[r²SCAN with HSE06 band edges] Ba3(VO)2(PO4)4 in P-1, #2, point defect F(O), Wyckoff site 2i, x = 0.27, y = 0.69, z = 0.98 (remark: further charges may be stable): number of unpaired electrons in the +1 charge state = 0.00, number of unpaired electrons in the 0 charge state = 1
[r²SCAN with HSE06 band edges] BaGeTeO6 in P-6c2, Ba vacancy: number of unpaired electrons in the +4 charge state = 0.00, number of unpaired electrons in the +3 charge state = 1, number of unpaired electrons in the +2 charge state = 0.00, number of unpaired electrons in the -1 charge state = 1, number of unpaired electrons in the -2 charge state = 0.00
[r²SCAN+rVV10 with HSE06 band edges] Na3DyCl6 in P21/c, #14, point defect Va(Cl), atomic position 4e: 0.25, 0.69, 0.42: number of unpaired electrons in the +1 charge state = 0.00, number of unpaired electrons in the 0 charge state = 1, number of unpaired electrons in the -1 charge state = 0.00
[r²SCAN with HSE06 band edges] Y2OS2 in P21/c, #14, point defect F(O) (remark: further charges may be stable): number of unpaired electrons in the +1 charge state = 0.00, number of unpaired electrons in the 0 charge state = 1
[r²SCAN with HSE06 band edges] Sr4RhTaO8 in Cmmm, #65, point defect Va(Ta) (remark: further charges may be stable): number of unpaired electrons in the -2 charge state = 3, number of unpaired electrons in the -4 charge state = 1, number of unpaired electrons in the -5 charge state = 0.00
[r²SCAN with HSE06 band edges] Sc4In2O9 in P-3c1, #165, point defect F(O), Wyckoff 6f, x = 0.31, y = 0, z = 0.25: number of unpaired electrons in the +1 charge state = 0.00, number of unpaired electrons in the 0 charge state = 1, number of unpaired electrons in the -1 charge state = 0.00
[r²SCAN with HSE06 band edges] LiSi2N3 in Cmc21, #36, point defect Si(i): number of unpaired electrons in the +4 charge state = 0.00, number of unpaired electrons in the +3 charge state = 1, number of unpaired electrons in the +2 charge state = 0.00, number of unpaired electrons in the +1 charge state = 1, number of unpaired electrons in the 0 charge state = 0.00, number of unpaired electrons in the -1 charge state = 1
[r²SCAN+rVV10 with HSE06 band edges] Cd4Te3Se in Pmm2, Cd vacancy, site 1a at 0 0 0 (remark: further charges may be stable): number of unpaired electrons in the +2 charge state = 0.00, number of unpaired electrons in the 0 charge state = 0.00, number of unpaired electrons in the -1 charge state = 1, number of unpaired electrons in the -2 charge state = 0.00
[r²SCAN with HSE06 band edges] Ca2HfO4 in Pbam, #55, substitutional vanadium on the Hf site: number of unpaired electrons in the +1 charge state = 0.00, number of unpaired electrons in the 0 charge state = 1, number of unpaired electrons in the -1 charge state = 2, number of unpaired electrons in the -2 charge state = 3
[r²SCAN with HSE06 band edges] ordered Mg0.8Zn0.2O in C2/m, #12, point defect Va(Zn) (remark: further charges may be stable): number of unpaired electrons in the -1 charge state = 1, number of unpaired electrons in the -2 charge state = 0.00
[r²SCAN with HSE06 band edges] orthorhombic barium orthosilicate in Pnma, #62, point defect Ba(i) (remark: further charges may be stable): number of unpaired electrons in the +2 charge state = 0.00, number of unpaired electrons in the +1 charge state = 1
[r²SCAN with HSE06 band edges] InTa(PO4)2(SO4) in Cc, Ti on Ta's site (remark: further charges may be stable): number of unpaired electrons in the 0 charge state = 1, number of unpaired electrons in the -1 charge state = 0.00, number of unpaired electrons in the -2 charge state = 1
[r²SCAN with HSE06 band edges] Ca2P2S6 in P21/c, #14, point defect Se(S), atomic position 4e: 0.27, 0.69, 0.95 (remark: further charges may be stable): number of unpaired electrons in the +2 charge state = 0.00, number of unpaired electrons in the +1 charge state = 1, number of unpaired electrons in the 0 charge state = 0.00
[r²SCAN+rVV10 with HSE06 band edges] NbSeCl3 in P2/c, O on Cl's site, site 4g at 0.25 0.05 0.8: number of unpaired electrons in the +1 charge state = 0.00, number of unpaired electrons in the 0 charge state = 1, number of unpaired electrons in the -1 charge state = 0.00
[r²SCAN with HSE06 band edges] Ca2Ti3O8 in C2/m, Ca vacancy (remark: further charges may be stable): number of unpaired electrons in the +4 charge state = 0.00, number of unpaired electrons in the +3 charge state = 1, number of unpaired electrons in the -2 charge state = 0.00
[r²SCAN with HSE06 band edges] IrSbAs in P21/c, #14, point defect Va(Sb) (remark: further charges may be stable): number of unpaired electrons in the 0 charge state = 1, number of unpaired electrons in the -2 charge state = 1